First-principles data

When orthorhombic MnGe₇O₁₆ (space group Cmmm) (temperature: 300) is calculated with Boltzmann equation in r²SCAN, the mean width of the phonons, as a share of their frequency, at 300 K by the Boltzmann equation in r2SCAN is 0.84 %.

We ran r2SCAN on rhombohedral Mg₄HfN₄ (space group R3̄m) and found that its formation energy is -1.14 eV per atom.

We ran r²SCAN+rVV10 on tetragonal ordered TlIn₀.₅Ga₀.₅Te₂ (space group P4/nbm) and found that its net magnetic moment is 0.00 μB per atom.

We ran HSE06 on monoclinic HgGeS (space group P2₁/m) and found that its calculated band gap is 0.51 eV.

When monoclinic K₆NaGeVO₈ (space group P2₁) is calculated with HSE06, the calculated band gap is 4.63 eV.

When Y2ZnAlSiAsO2 (space group R3m) is calculated with r²SCAN+rVV10, the bulk modulus is 101 GPa.

When rhombohedral CaTaN₂ (space group R3̄m) is calculated with phonons alone in r²SCAN, at 300 K, the mean free path of electrons at 300 K in r2SCAN is 1.9 nm.

We ran r²SCAN+rVV10 on trigonal Se₃S (space group P3₁21) and found that its shear modulus is 10 GPa and its Young's modulus is 26 GPa.

We ran r2SCAN on orthorhombic MgAuGa (space group Pnma) and found that its shear modulus is 26 GPa and its Young's modulus is 71 GPa.

When BaYb3O4 (space group R-3m) is calculated with r2SCAN, the shear modulus is 71 GPa and the Young's modulus is 174 GPa.

We ran HSE06 on monoclinic Pd₃Pt₅Se₈ (space group Pm) and found that its calculated band gap is 0.85 eV.

We ran r2SCAN on Y3BiSb2 (space group Immm) and found that its density is 6.53 g/cm³, its energy above competing phases is 2 meV/atom, its cohesive energy is 4.60 eV/atom and its states at Fermi level is 0.11 per eV per atom.

When trigonal ordered Mg₀.₂Zn₀.₈O (space group P3m1) is calculated with r2SCAN, the volume is 11.8 Å³ per atom.

When orthorhombic CuPdTe (space group Pnma) is calculated with r2SCAN, the shear modulus is 18 GPa and the Young's modulus is 52 GPa.

When tetragonal Ag₂AuGe₅P₆ (space group I4̄2m) is calculated with r²SCAN+rVV10, the volume is 19.5 Å³ per atom.

We ran r²SCAN+U on MnRhO4 (space group I41md) and found that its largest atomic moment is 2.63 μB, its magnetisation is 0.39 T, its size of the spin polarisation at Fermi level is 100 % and its lead of parallel spins over the best other order is 15.4 meV per magnetic atom.

When tetragonal RhTaO₄ (space group I4₁md) is calculated with r2SCAN, the net magnetic moment is 0.00 μB per atom.

We ran r²SCAN+rVV10, from the optical spectrum on orthorhombic NbO₂ (space group Pbcn) and found that its plasma energy of the free electrons is 2.18 eV.

We ran a photodiode's simulation (drift-diffusion, with HSE06's gap and AMSET on r²SCAN's bands) on MgZnGe2As4 (space group P2221) (wavelength: 630, thickness: 500, diameter: 5, bias: 0, gap: HSE06, bands: semilocal) and found that its photodiode bandwidth is 126.93 GHz, its quantum efficiency at 630 nm is 96 %, its bandwidth-efficiency product is 121.89 GHz and its saturation current density is 21921.9 A/cm².

When hexagonal CaBeSi(0001) surface (space group P6₃/mmc) is calculated with r2SCAN, the work function is 1.66 eV.

When Heusler Co₂TaAl is calculated with r2SCAN, the bulk modulus is 215 GPa.

We ran r2SCAN on orthorhombic Ca₂Nb₂O₇ (space group Pna2₁) and found that its bulk modulus is 129 GPa.

We ran r²SCAN+rVV10 on orthorhombic B₃ON₂F (space group Pmmn) and found that its formation energy is -1.95 eV per atom.

When orthorhombic IrGe (space group Pnma) is calculated with r2SCAN, the net magnetic moment is 0.00 μB per atom.

When monoclinic Cs₅BiMo₄O₁₆ (space group C2/c) is calculated with r²SCAN, an upper bound, the depth of the polar well is 0.0 meV per atom and the barrier to reversing the polarisation is 0.0 meV per atom.

When monoclinic Bi₂MnTiO₆ (space group Pm) is calculated with r²SCAN+U, the volume is 14.6 Å³ per atom.

When monoclinic CrVO₂(OH)₂ (space group C2/m) is calculated with r²SCAN+U+rVV10, the net magnetic moment is 0.00 μB per atom.

When cubic perovskite PbMoO3 (space group Pm-3m) (compare: mixture) is calculated with PBEsol against the same mixture, the energy in PBEsol above the mixture of its competing phases is 106 meV per atom.

When tetragonal MnIn(110) surface (space group P4/mmm) is calculated with r2SCAN, the surface energy is 0.92 J/m².

We ran r²SCAN+rVV10 on hexagonal BaZrSe₃ and found that its volume is 28.4 Å³ per atom.

When rhombohedral Rh₂Si₃Se₃ (space group R3̄) is calculated with HSE06, the calculated band gap is 1.22 eV.

When monoclinic RbCoMnO₄ (space group P2₁/m) is calculated with r²SCAN+U, the formation energy is -1.73 eV per atom.